Within revPBE0, Rb2TeCl2Br4 (I4/m, No. 87) is found to have a computed direct gap Eg,dir of 3.925 eV.
Sr2Mn3As2O2 (I-4m2, No. 119) (at the lattice parameters of Ba2Mn3As2O2) was studied in HISS (remark: doubtful), where its computed band gap equals 1.05 eV.